Computed values

Within GGA-PBEsol, IrAuS₄ in P2/m, no. 10 (biaxially strained by +2.25% in the (001) plane) is found to have a CBM effective mass of 0.42 m₀.